First-principles data

formula, space group, system, theory, remark, result
rutile TiO2, P42/mnm, La on Ti's site, r²SCAN with HSE06 band edges, less sure for a partly filled d or f shell; the host's gap is unsure; this method missed its lab check, ε(+1/-1) − E_v 0.79 eV; E_c − ε(+1/-1) 2.59 eV
polar dissociation of an isolated HfH₂Cl molecule to HfHCl⁺ and H⁻ by electron impact, -, -, ωB97M-V//ωB97X-D3(BJ), not checked against measurements, 0 K thermochemical limit for the reaction 9.60 eV
hydrolysis of the Si–Si bond in the SiGe cluster model SiH(GeH₃)(SiH₃)-SiH₃ in aqueous solution, -, "3 additional explicit water molecules, pure water, direct pathway without an adduct", r²SCAN-D4/SMD//B3LYP-D4, this method missed its lab check, Gibbs free energy barrier at 25 °C (largest rise from the reactants or any preceding minimum) 137.8 kJ/mol; log10 of the reaction rate per bond in 1/s from the Eyring equation for pure water at 25 °C -11.4
a-In–Ga–Zn–O with cation ratio In:Ga:Zn = 4:2:3, -, "O atom (bonded to 2 In and 1 Zn; 2.77 Å from the defect) at an O vacancy holding one H (charge -1; as H on metal; the missing O was bonded to 2 In and 2 Zn; nearest metals Zn at 1.8 Å, Zn at 1.9 Å, In at 2.1 Å, In at 2.5 Å and Zn at 3.6 Å)", LAK on r²SCAN geometries, "such values missed their lab check; a learned potential made the glass; it may ionize in a larger cell; metals trap two of the electrons, and in HSE06 such forms are almost never as stable as charge +1; the sign means little, as η is near 1", NQCC C_Q for ¹⁷O -5.22 MHz